First-principles data

When Sn_6 on single-layer MoS₂ (minimum-energy configuration found, non-reacted with the surface) is calculated with HSE06+D3(BJ)//r2SCAN+rVV10 (remark: the same calculation in r2SCAN+rVV10 missed its lab check), the energy released per atom when isolated adatoms aggregate into the cluster (positive if exothermic) is 1.50 eV, the energy released per atom on forming the adsorbed cluster from free gas-phase atoms (positive if exothermic) is 2.86 eV and the energy required to break up into separate 4- and 2-atom clusters on the surface is 2.18 eV.
When a Si dangling bond (backed by three Si, a centre of the Pb family) near the interface of Si(001)/Si₂N₂O system (0.8 Å into the Si from interface 1, total charge 0, reaction: Si-H → bare Si + H in a nearby bond) is calculated with RPBE + transition-state theory with a kT/h prefactor (remark: one path at one site in one model; more than one step, with one saddle converged; the same calculation in HSE06 missed its lab check), the common logarithm of the forward rate coefficient in s⁻¹, with zero-point correction, at 125 °C is -17.1, the common logarithm of the forward rate coefficient in s⁻¹, with zero-point correction, at 400 °C is -4.6, the base-10 logarithm of the reverse rate constant (s⁻¹) including zero-point energy at 125 °C is 4.2 and the base-10 logarithm of the reverse rate constant (s⁻¹) including zero-point energy at 400 °C is 8.0.